Relaxed structures from a DFT study of interstitial H near the interface of Al2O3 on As-terminated GaAs(001)

They can include metastable forms and reference structures, such as a clean host or a free molecule. Learned potentials proposed many of the starting structures, and made any amorphous part.

A periodic cell (Al56As56Ga48H5O78, net moment 1 μB), relaxed in HSE06:
243
Lattice="11.3358 0 0 0 11.3358 0 -0.0883 -0.3394 31.3893" pbc="T T T"
As 9.468 3.375 0.301
As 3.638 3.542 0.262
As 1.05 6.493 0.254
As 7.514 7.253 0.333
As 1.074 0.526 0.409
As 10.263 10.077 0.505
H 0.007 5.473 0.647
As 4.885 10.143 0.732
As 6.561 0.575 0.924
Ga 8.475 5.324 1.576
Ga 11.253 2.423 1.707
Ga 2.702 5.291 1.68
Ga 11.291 8.145 1.722
Ga 5.372 2.661 1.759
Ga 5.883 8.161 1.883
Ga 2.83 11.068 1.889
Ga 8.557 10.877 2.051
As 7.033 3.93 3.08
As 4.216 6.74 3.063
As 9.86 6.713 3.145
As 1.333 3.863 3.167
As 1.443 9.495 3.189
As 9.909 1.109 3.309
As 4.171 1.166 3.329
As 7.122 9.52 3.465
Ga 5.613 5.33 4.536
Ga 8.424 2.538 4.619
Ga 11.27 5.297 4.578
Ga 2.834 8.089 4.607
Ga 0.015 10.941 4.623
Ga 2.718 2.534 4.702
Ga 8.542 8.048 4.741
Ga 5.621 11.024 4.701
As 4.214 3.943 6.034
As 9.856 3.921 6.049
As 1.392 6.686 6.016
As 4.198 9.552 6.05
As 1.364 1.043 6.084
As 7.06 1.1 6.071
As 7.021 6.677 6.064
As 9.941 9.545 6.074
Ga 5.62 2.514 7.46
Ga 11.267 2.47 7.465
Ga 2.799 5.319 7.484
Ga 8.446 5.296 7.497
Ga 0.011 8.117 7.462
Ga 5.631 8.15 7.462
Ga 2.798 10.969 7.493
Ga 8.489 10.979 7.463
As 4.227 1.076 8.879
As 9.879 1.057 8.909
As 1.371 3.88 8.88
As 7.034 3.888 8.912
As 4.215 6.748 8.897
As 9.891 6.73 8.872
As 1.389 9.534 8.9
As 7.06 9.562 8.877
Ga 2.8 2.475 10.307
Ga 8.452 2.472 10.324
Ga 5.637 5.338 10.31
Ga 11.284 5.299 10.294
Ga 2.802 8.145 10.337
Ga 8.477 8.138 10.299
Ga 11.293 10.939 10.304
Ga 5.66 11.008 10.295
As 1.386 1.02 11.691
As 4.221 3.927 11.711
As 9.831 3.934 11.727
As 1.374 6.691 11.725
As 7.079 6.723 11.742
As 9.859 9.545 11.745
As 4.231 9.6 11.703
As 7.076 1.051 11.764
Ga 11.244 2.435 13.021
Ga 5.679 2.553 13.114
Ga 11.251 8.069 13.121
Ga 5.678 8.207 13.084
Ga 2.793 5.298 13.172
Ga 2.828 10.994 13.157
Ga 8.483 10.964 13.226
Ga 8.439 5.316 13.258
As 1.351 3.755 14.447
As 4.254 1.177 14.502
As 4.285 6.799 14.504
As 1.372 9.478 14.472
As 9.945 1.077 14.555
As 7.028 9.527 14.631
As 7.029 3.87 14.7
As 9.898 6.716 14.684
Ga 11.218 5.021 15.916
Ga 2.822 8.158 15.921
Ga 0.101 10.959 15.916
Ga 5.654 11.117 15.921
Ga 2.788 2.481 16.001
Ga 5.48 5.297 16.026
Ga 8.531 2.414 16.1
Ga 8.531 8.215 16.137
As 1.923 6.044 17.008
As 9.541 10.166 17.149
As 3.68 10.191 17.156
As 1.851 0.59 17.407
As 3.689 4.338 17.44
As 10.129 3.571 17.518
As 7.046 6.669 17.506
As 7.032 1.006 17.566
H 5.935 2.091 17.746
H 1.454 6.302 18.424
Al 8.7 5.197 18.583
Al 10.038 9.837 19.41
Al 4.235 10.249 19.498
O 9.741 6.104 19.678
Al 6.391 7.381 19.72
O 10.902 8.326 19.945
O 5.061 8.717 20.008
O 5.3 0.275 20.092
O 8.409 10.124 20.118
O 8.191 4.332 20.15
O 2.236 7.479 20.238
O 2.571 10.295 20.182
Al 7.273 0.123 20.262
O 2.728 1.976 20.27
Al 1.483 0.557 20.415
O 5.484 3.234 20.419
Al 1.188 9.063 20.395
O 0.062 10.643 20.419
O 5.124 6.247 20.456
O 8.265 1.593 20.561
Al 4.444 1.782 20.572
O 0.264 1.949 20.612
O 0.364 4.621 20.623
Al 3.942 7.543 20.707
Al 7.254 3.058 20.805
O 2.846 4.665 20.814
Al 1.558 5.896 20.787
O 7.743 7.739 20.782
Al 1.535 3.253 20.945
Al 9.893 4.751 20.908
Al 9.591 7.415 20.898
Al 4.596 4.682 21.127
Al 9.99 1.649 21.287
Al 7.875 9.237 21.841
O 9.702 3.262 22.056
O 9.604 8.892 22.13
O 7.207 10.916 22.102
O 9.746 6.053 22.151
O 1.061 9.041 22.169
O 1.781 0.614 22.29
O 4.406 1.696 22.343
O 3.773 7.72 22.44
Al 10.929 10.106 22.377
O 10.151 0.391 22.499
O 1.347 6.361 22.505
O 7.019 2.906 22.581
O 4.852 4.51 22.845
O 1.478 3.434 22.895
Al 3.412 0.394 23.024
Al 2.081 7.91 23.014
O 4.134 10.24 22.972
O 6.682 8.523 23.156
Al 4.944 8.812 23.267
Al 5.459 2.612 23.428
Al 8.578 3.058 23.403
Al 1.349 1.789 23.575
Al 7.518 0.223 23.729
Al 1.33 5.055 23.692
Al 9.544 5.943 23.87
O 8.645 1.544 24.217
O 11.183 10.287 24.187
O 6.02 0.935 24.347
O 8.506 4.515 24.342
O 8.769 7.395 24.445
Al 10.046 0.389 24.522
O 2.756 1.141 24.498
O 8.648 10.409 24.549
O -0.023 1.758 24.619
Al 4.619 5.054 24.574
O 11.113 5.394 24.621
O 2.781 5.592 24.58
O 2.063 8.466 24.673
Al 6.748 7.676 24.805
O 5.015 3.332 24.945
O 4.937 8.255 24.939
O 6.293 5.942 24.998
Al 9.132 8.891 25.331
Al 0.778 9.5 25.398
Al 7.511 4.903 25.8
Al 3.486 9.014 25.803
Al 5.618 0.375 25.98
O 4.253 10.609 25.963
Al 2.862 0.543 26.184
O 7.586 8.504 26.251
O 10.735 8.742 26.305
Al -0.017 1.937 26.403
Al 10.848 5.165 26.433
Al 2.758 6.038 26.366
O 1.92 10.341 26.368
O 10.294 0.477 26.495
O 4.171 5.036 26.473
O 8.996 5.618 26.583
Al 4.776 3.396 26.715
O 4.486 1.54 26.825
O 1.713 1.871 26.806
O 6.99 0.06 26.908
O 10.637 3.486 26.861
O 1.159 5.626 26.939
O 6.607 3.846 26.954
O 3.183 7.685 26.964
Al 7.717 8.371 27.974
Al 11.117 8.696 28.135
Al 10.298 0.278 28.275
O 3.742 3.157 28.417
Al 8.843 5.645 28.357
Al 1.84 2.403 28.525
O 7.435 6.705 28.495
Al 6.946 0.11 28.62
O 11.111 1.792 28.643
O 10.566 5.5 28.581
O 9.397 8.592 28.613
Al 4.475 1.392 28.726
Al 6.873 3.552 28.716
O 1.048 7.619 28.689
O 0.212 10.354 28.684
Al 10.56 3.538 28.755
Al 2.976 7.711 28.76
O 8.582 3.967 28.858
Al 1.06 5.742 28.9
O 5.16 -0.236 28.996
O 2.696 0.886 28.994
O 6.26 1.931 28.964
O 8.767 -0.033 29.103
O 1.037 3.878 29.068
O 2.918 5.89 29.076
O 7.055 9.486 29.184
O 4.846 7.763 29.294
O 5.704 4.825 29.362
O 2.968 9.432 29.374
Al 3.942 4.494 29.637
Al 1.788 10.77 29.573
Al 4.803 9.53 29.726
Al 6.11 6.542 29.753
Al 8.726 9.676 29.992
H 10.38 3.795 30.759
H 6.86 0.418 30.86

A periodic cell (Al56As56Ga48H5O78, charge -1), relaxed in HSE06:
243
Lattice="11.3358 0 0 0 11.3358 0 -0.0883 -0.3394 31.3893" pbc="T T T"
As 9.606 3.416 0.022
H 2.477 1.934 0.132
As 1.051 6.499 0.237
As 3.842 3.742 0.3
As 7.472 7.199 0.322
As 1.407 0.84 0.362
H 0.012 5.423 0.499
As 10.235 10.092 0.489
As 4.889 10.129 0.74
As 6.563 0.569 0.921
Ga 8.54 5.217 1.385
Ga 11.156 2.443 1.596
Ga 11.186 8.133 1.642
Ga 2.673 5.323 1.702
Ga 5.449 2.67 1.786
Ga 5.879 8.134 1.876
Ga 2.853 11.029 1.936
Ga 8.553 10.848 2.033
As 1.3 3.837 3.125
As 7.099 3.958 3.057
As 9.825 6.66 3.087
As 4.2 6.757 3.08
As 1.386 9.478 3.141
As 9.9 1.112 3.264
As 4.186 1.178 3.328
As 7.109 9.509 3.456
Ga 5.633 5.331 4.501
Ga 11.268 5.301 4.528
Ga 8.445 2.545 4.592
Ga 2.812 8.12 4.586
Ga 0.004 10.958 4.58
Ga 2.703 2.547 4.67
Ga 8.545 8.023 4.694
Ga 5.63 11.03 4.692
As 4.216 3.947 6.005
As 9.868 3.929 6.035
As 1.38 6.694 5.991
As 9.936 9.541 6.037
As 4.188 9.57 6.038
As 1.36 1.046 6.062
As 7.072 1.111 6.056
As 7.021 6.681 6.051
Ga 5.618 2.518 7.434
Ga 11.268 2.476 7.444
Ga 2.799 5.329 7.448
Ga 0.003 8.124 7.435
Ga 5.626 8.156 7.438
Ga 8.492 10.977 7.434
Ga 8.448 5.298 7.476
Ga 2.791 10.982 7.478
As 4.224 1.087 8.867
As 9.877 1.059 8.891
As 1.374 3.889 8.862
As 7.03 3.893 8.897
As 9.887 6.738 8.859
As 4.209 6.754 8.88
As 1.382 9.54 8.885
As 7.056 9.57 8.86
Ga 2.798 2.487 10.293
Ga 8.449 2.474 10.305
Ga 5.633 5.345 10.292
Ga 11.283 5.306 10.275
Ga 8.472 8.146 10.281
Ga 2.796 8.151 10.319
Ga 11.289 10.946 10.289
Ga 5.657 11.016 10.278
As 1.381 1.03 11.68
As 4.217 3.938 11.705
As 9.828 3.939 11.714
As 1.369 6.699 11.716
As 7.074 6.732 11.731
As 4.227 9.607 11.691
As 9.852 9.554 11.737
As 7.072 1.059 11.755
Ga 11.238 2.442 13.013
Ga 5.675 2.561 13.105
Ga 11.245 8.078 13.112
Ga 5.674 8.216 13.074
Ga 2.822 11.003 13.144
Ga 2.788 5.308 13.165
Ga 8.435 5.323 13.243
Ga 8.477 10.972 13.219
As 1.341 3.766 14.443
As 4.247 1.185 14.495
As 4.282 6.81 14.5
As 1.365 9.49 14.466
As 9.938 1.087 14.554
As 7.02 9.536 14.628
As 7.024 3.881 14.693
As 9.888 6.726 14.678
Ga 11.208 5.034 15.914
Ga 2.818 8.171 15.914
Ga 0.095 10.968 15.916
Ga 5.646 11.129 15.919
Ga 2.781 2.491 15.995
Ga 5.476 5.308 16.025
Ga 8.522 2.425 16.098
Ga 8.522 8.224 16.137
As 1.916 6.06 17.001
As 3.673 10.203 17.16
As 9.539 10.168 17.157
As 1.844 0.603 17.407
As 3.68 4.35 17.435
As 10.115 3.588 17.52
As 7.037 6.679 17.518
As 7.022 1.018 17.565
H 5.926 2.104 17.738
H 1.461 6.33 18.417
Al 8.688 5.206 18.606
Al 10.014 9.842 19.426
Al 4.213 10.259 19.511
O 9.722 6.11 19.711
Al 6.369 7.39 19.734
O 10.874 8.332 19.961
O 5.035 8.724 20.016
O 5.282 0.286 20.101
O 8.382 10.131 20.125
O 8.171 4.337 20.167
O 2.546 10.3 20.188
Al 7.252 0.13 20.288
O 2.704 1.983 20.283
O 2.205 7.479 20.256
Al 1.457 0.566 20.434
O 5.462 3.244 20.434
Al 1.16 9.069 20.411
O 0.042 10.65 20.425
O 5.099 6.257 20.461
O 8.239 1.602 20.572
Al 4.421 1.792 20.587
O 0.239 1.958 20.623
O 0.341 4.627 20.648
Al 3.914 7.552 20.718
Al 7.231 3.068 20.827
O 2.825 4.67 20.831
Al 1.535 5.898 20.825
O 7.721 7.746 20.798
Al 9.871 4.76 20.943
Al 9.571 7.421 20.93
Al 1.512 3.257 20.973
Al 4.576 4.694 21.145
Al 9.966 1.658 21.302
Al 7.851 9.241 21.863
O 9.674 3.267 22.075
O 9.583 8.904 22.146
O 7.192 10.923 22.119
O 9.726 6.06 22.188
O 1.034 9.045 22.182
O 1.753 0.623 22.3
O 4.378 1.704 22.354
O 3.744 7.728 22.45
Al 10.908 10.121 22.402
O 10.123 0.399 22.506
O 1.317 6.362 22.537
O 6.996 2.908 22.601
O 1.456 3.439 22.917
O 4.841 4.539 22.856
O 4.133 10.253 22.934
Al 3.387 0.394 23.033
Al 2.054 7.914 23.034
O 6.66 8.53 23.166
Al 4.921 8.821 23.275
Al 5.434 2.607 23.448
Al 8.554 3.062 23.429
Al 1.322 1.791 23.603
Al 1.297 5.057 23.738
Al 7.506 0.226 23.751
Al 9.53 5.941 23.918
O 8.624 1.548 24.238
O 11.181 10.323 24.201
O 6.003 0.94 24.356
O 8.478 4.518 24.36
O 2.727 1.124 24.506
O 8.746 7.404 24.458
Al 10.029 0.404 24.566
O -0.058 1.785 24.638
Al 4.589 5.062 24.592
O 2.753 5.606 24.606
O 8.64 10.414 24.565
O 11.087 5.374 24.669
O 2.044 8.498 24.68
Al 6.726 7.676 24.819
O 4.925 3.324 24.938
O 4.914 8.258 24.941
O 6.274 5.944 25.012
Al 9.105 8.892 25.357
Al 0.76 9.525 25.419
Al 7.492 4.906 25.828
Al 3.465 9.016 25.814
O 4.229 10.609 25.948
Al 5.594 0.371 25.988
Al 2.838 0.557 26.206
O 7.553 8.518 26.259
O 10.715 8.758 26.308
Al -0.047 1.971 26.435
Al 2.734 6.029 26.408
O 1.898 10.355 26.399
O 10.285 0.489 26.519
O 4.159 5.045 26.482
Al 10.814 5.127 26.521
O 8.974 5.63 26.597
Al 4.735 3.391 26.715
O 4.46 1.532 26.817
O 1.697 1.909 26.78
O 6.966 0.048 26.911
O 6.566 3.811 26.915
O 10.587 3.467 26.963
O 1.137 5.607 26.965
O 3.159 7.691 26.964
Al 7.69 8.393 27.986
Al 11.095 8.692 28.145
Al 10.308 0.287 28.303
O 3.739 3.156 28.41
Al 8.821 5.66 28.38
Al 1.751 2.381 28.522
O 7.411 6.733 28.489
Al 6.932 0.127 28.627
O 10.544 5.521 28.618
O 9.374 8.607 28.605
Al 4.452 1.398 28.714
O 11.203 1.758 28.673
Al 6.822 3.565 28.692
O 1.034 7.627 28.683
O 0.198 10.342 28.704
Al 2.955 7.721 28.76
O 2.68 0.878 28.938
O 8.481 4.024 28.857
Al 1.038 5.742 28.923
O 5.139 -0.23 28.995
O 6.232 1.934 28.952
O 2.904 5.903 29.033
O 8.76 -0.017 29.096
Al 10.537 3.521 29.056
O 1.053 3.885 29.128
O 7.047 9.509 29.206
O 5.668 4.857 29.278
O 4.828 7.779 29.283
O 2.954 9.436 29.376
Al 3.93 4.523 29.585
Al 1.776 10.767 29.558
Al 6.084 6.545 29.738
Al 4.787 9.539 29.731
Al 8.726 9.69 29.995
H 6.843 0.417 30.855

A periodic cell (Al56As56Ga48H5O78, net moment 1 μB), relaxed in HSE06:
243
Lattice="11.3358 0 0 0 11.3358 0 -0.0883 -0.3394 31.3893" pbc="T T T"
As 9.909 3.709 0.116
As 3.631 3.542 0.261
As 1.097 6.526 0.263
As 7.513 7.281 0.308
As 1.072 0.475 0.416
As 10.269 10.068 0.494
H 0.058 5.507 0.666
As 4.897 10.145 0.721
As 6.567 0.578 0.913
Ga 8.497 5.36 1.523
Ga 0.015 2.428 1.658
Ga 5.38 2.67 1.738
Ga 2.739 5.307 1.684
Ga 11.322 8.159 1.732
Ga 5.902 8.179 1.881
Ga 2.856 11.066 1.888
Ga 8.575 10.895 2.039
As 7.072 3.94 3.025
As 9.88 6.717 3.127
As 4.244 6.757 3.062
As 1.368 3.877 3.165
As 1.467 9.507 3.197
As 4.194 1.177 3.321
As 9.941 1.152 3.251
As 7.147 9.538 3.457
Ga 5.657 5.339 4.507
Ga 8.455 2.558 4.586
Ga 11.289 5.304 4.567
Ga 2.857 8.098 4.61
Ga 0.03 10.976 4.595
Ga 2.747 2.547 4.699
Ga 8.564 8.059 4.727
Ga 5.644 11.039 4.694
As 7.09 1.121 6.049
As 9.875 3.932 6.037
As 4.25 3.959 6.016
As 1.41 6.694 6.006
As 4.221 9.567 6.043
As 9.965 9.566 6.05
As 1.383 1.059 6.072
As 7.045 6.688 6.051
Ga 5.647 2.528 7.447
Ga 0.031 8.136 7.446
Ga 8.511 10.994 7.446
Ga 11.286 2.483 7.456
Ga 2.825 5.329 7.47
Ga 8.467 5.309 7.488
Ga 5.653 8.16 7.453
Ga 2.815 10.983 7.484
As 4.248 1.091 8.864
As 9.896 1.07 8.898
As 1.392 3.893 8.867
As 7.054 3.902 8.903
As 9.91 6.747 8.858
As 4.233 6.761 8.887
As 1.407 9.548 8.89
As 7.081 9.577 8.863
Ga 2.818 2.487 10.297
Ga 8.47 2.484 10.317
Ga 11.303 5.313 10.282
Ga 5.654 5.35 10.303
Ga 2.818 8.157 10.328
Ga 8.494 8.152 10.288
Ga -0.027 10.952 10.297
Ga 5.677 11.021 10.284
As 1.401 1.034 11.682
As 4.235 3.94 11.704
As 9.848 3.948 11.717
As 1.389 6.705 11.717
As 7.094 6.738 11.733
As 4.246 9.613 11.693
As 9.873 9.559 11.737
As 7.09 1.064 11.756
Ga 11.257 2.447 13.015
Ga 5.691 2.564 13.108
Ga 11.262 8.082 13.115
Ga 5.691 8.22 13.077
Ga 2.84 11.007 13.149
Ga 2.805 5.31 13.167
Ga 8.453 5.328 13.25
Ga 8.494 10.975 13.221
As 1.36 3.768 14.442
As 4.263 1.189 14.496
As 4.297 6.812 14.496
As 1.382 9.492 14.464
As 9.955 1.09 14.55
As 7.037 9.54 14.626
As 7.04 3.884 14.692
As 9.906 6.731 14.678
Ga 11.225 5.035 15.912
Ga 2.833 8.172 15.913
Ga 0.109 10.969 15.913
Ga 5.661 11.13 15.918
Ga 2.796 2.493 15.996
Ga 5.49 5.31 16.022
Ga 8.538 2.426 16.098
Ga 8.537 8.227 16.136
As 1.931 6.059 16.999
As 9.549 10.176 17.149
As 3.685 10.205 17.152
As 1.855 0.605 17.403
As 3.696 4.352 17.434
As 10.132 3.588 17.516
As 7.047 6.683 17.509
As 7.034 1.021 17.563
H 5.938 2.107 17.736
H 1.47 6.325 18.414
Al 8.696 5.205 18.59
Al 10.023 9.843 19.416
Al 4.222 10.256 19.501
O 9.729 6.111 19.695
Al 6.378 7.388 19.725
O 10.883 8.333 19.954
O 5.045 8.722 20.011
O 5.29 0.282 20.094
O 8.393 10.13 20.121
O 8.18 4.334 20.152
O 2.216 7.482 20.247
O 2.556 10.299 20.181
Al 7.26 0.128 20.273
O 2.712 1.981 20.274
Al 1.466 0.563 20.421
O 5.468 3.241 20.426
Al 1.171 9.069 20.402
O 0.048 10.65 20.422
O 5.109 6.253 20.457
O 8.248 1.599 20.568
Al 4.429 1.788 20.577
O 0.247 1.955 20.615
O 0.348 4.626 20.631
Al 3.925 7.549 20.709
Al 7.239 3.066 20.812
O 2.83 4.671 20.819
Al 1.54 5.9 20.801
O 7.728 7.745 20.791
Al 9.878 4.757 20.922
Al 9.577 7.421 20.914
Al 1.519 3.257 20.952
Al 4.581 4.69 21.133
Al 9.974 1.657 21.293
Al 7.859 9.241 21.852
O 9.683 3.267 22.067
O 9.59 8.9 22.143
O 7.195 10.919 22.111
O 9.73 6.056 22.169
O 1.044 9.046 22.175
O 1.762 0.618 22.292
O 4.386 1.7 22.347
O 3.754 7.723 22.443
Al 10.916 10.118 22.387
O 10.136 0.401 22.505
O 1.322 6.362 22.517
O 7 2.912 22.589
O 4.838 4.524 22.85
O 1.461 3.435 22.899
Al 3.394 0.395 23.027
Al 2.062 7.911 23.019
O 4.124 10.245 22.962
O 6.667 8.527 23.165
Al 4.927 8.815 23.27
Al 5.438 2.615 23.435
Al 8.558 3.061 23.413
Al 1.327 1.789 23.581
Al 7.505 0.226 23.739
Al 1.303 5.052 23.704
Al 9.529 5.937 23.89
O 8.628 1.548 24.227
O 11.18 10.313 24.195
O 6.005 0.941 24.35
O 8.484 4.514 24.358
Al 10.031 0.4 24.537
O 2.731 1.134 24.501
O 8.755 7.391 24.458
O -0.047 1.781 24.628
Al 4.593 5.058 24.582
O 11.09 5.366 24.644
O 2.752 5.596 24.588
O 8.64 10.415 24.558
O 2.045 8.475 24.675
Al 6.727 7.674 24.812
O 4.959 3.328 24.943
O 4.916 8.251 24.94
O 6.275 5.942 25.009
Al 9.113 8.891 25.337
Al 0.764 9.51 25.404
Al 7.491 4.903 25.817
Al 3.468 9.014 25.806
Al 5.6 0.376 25.981
O 4.239 10.606 25.955
Al 2.846 0.545 26.188
O 7.564 8.51 26.253
O 10.719 8.751 26.305
Al -0.034 1.959 26.411
Al 2.727 6.036 26.375
O 1.909 10.34 26.382
O 10.285 0.496 26.518
O 4.145 5.042 26.476
Al 10.819 5.128 26.469
O 8.982 5.602 26.608
Al 4.732 3.393 26.714
O 4.461 1.532 26.822
O 1.695 1.872 26.81
O 6.977 0.07 26.906
O 6.562 3.84 26.944
O 10.616 3.468 26.955
O 1.128 5.621 26.955
O 3.158 7.685 26.963
Al 7.702 8.374 27.974
Al 11.1 8.695 28.134
Al 10.306 0.288 28.295
O 3.744 3.156 28.409
Al 8.823 5.63 28.385
Al 1.762 2.369 28.545
O 7.418 6.711 28.491
Al 6.932 0.122 28.617
O 10.543 5.495 28.646
O 9.38 8.604 28.612
Al 4.453 1.399 28.723
O 11.169 1.77 28.705
Al 6.813 3.567 28.706
O 1.03 7.622 28.692
O 0.202 10.346 28.689
Al 2.959 7.714 28.757
Al 10.564 3.536 28.945
O 8.495 3.985 28.897
Al 1.042 5.743 28.901
O 5.144 -0.23 28.987
O 2.681 0.886 29.004
O 6.238 1.934 28.973
O 8.762 -0.013 29.115
O 1.061 3.888 29.108
O 2.901 5.899 29.069
O 7.043 9.501 29.178
O 4.833 7.77 29.285
O 5.662 4.842 29.364
O 2.961 9.431 29.374
Al 3.905 4.492 29.622
Al 1.781 10.764 29.567
Al 6.09 6.548 29.739
Al 4.797 9.535 29.713
Al 8.713 9.684 29.989
H 6.862 0.416 30.846
H 8.752 2.294 31.367
